Computed values

* C15H14N2O2S (P-1): DFT-HSE06 computed band gap 3.10 eV
* La3BiSe2 (P-3m1): r2SCAN+rVV10 computed band gap 0.00 eV
* GaSiAsSe (P3m1): DFT-HSE06 computed band gap 1.45 eV
* TaNiTe2 (Pmna): DFT-HSE06 computed band gap 0.00 eV
* Ba2ZnZrTe5 (Cmc21): DFT-HSE06 computed band gap 0.68 eV
* Sc(OH)2Cl (P21/m): DFT-HSE06 computed band gap 5.11 eV
* Ca2AgMnCl8 (P2/m): DFT-HSE06 computed band gap 0.00 eV
* SrCuHgF6 (C2): DFT-HSE06 computed band gap 4.25 eV
* CoMnS2 (P-4m2): DFT-HSE06 computed band gap 1.29 eV
* NiMn5(PO4)6 (R3): r2SCAN+U computed band gap 0.61 eV
* K3TcH8 (I-42m): DFT-HSE06 computed band gap 3.62 eV
* BaIrN (P42/mmc): DFT-r2SCAN computed band gap 0.00 eV
* Rb3Cd2PdF9 (P-3m1): DFT-HSE06 computed band gap 3.65 eV
* La5NiFe4O15 (C2/m): r2SCAN+U computed band gap 0.00 eV
* PdGaSb (F-43m): DFT-HSE06 computed band gap 0.00 eV
* SrCrZr2N4 (Cmcm): DFT-HSE06 computed band gap 0.00 eV
* CaHgSiO4·H2O (Cc): DFT-HSE06 computed band gap 3.79 eV
* CrNp2Cl8 (C2/m): DFT-HSE06 computed band gap 2.80 eV
* C12H24Ca2N6NiO24 (P-1): DFT-HSE06 computed band gap 3.84 eV
* CuGaMo2O8 (C2/c): DFT-HSE06 computed band gap 1.22 eV
* RaPb2P2 (R-3m): DFT-HSE06 computed band gap 0.41 eV
* AgP15 (P-1): r2SCAN+rVV10 computed band gap 1.16 eV
* calcium pyrophosphate (Ca2P2O7) (C2/m): DFT-HSE06 computed band gap 7.18 eV [measured: Ca2P2O7 (phase not stated): optical gap = 8.3 eV]
* NdPaO4 (R-3m): DFT-HSE06 (remark: 4f levels left out) computed band gap 5.00 eV
* ThCl4 (I41/amd): DFT-HSE06 computed band gap 5.32 eV
* Li2LaIO6 (R-3): DFT-HSE06 computed band gap 4.90 eV
* Na2NiMn2O6 (C2/m): DFT-HSE06 computed band gap 3.04 eV
* NbAt4 (C2/m): r2SCAN+rVV10 computed band gap 0.18 eV
* Ni5Pt (P-62m): DFT-HSE06 computed band gap 0.00 eV
* MoSe4Cl (P-1): r2SCAN+rVV10 computed band gap 1.32 eV
* Nb9Ni4Ge (I4/mcm): DFT-r2SCAN computed band gap 0.00 eV
* ordered CdTe0.25S0.75 (R3m): DFT-HSE06 computed band gap 0.67 eV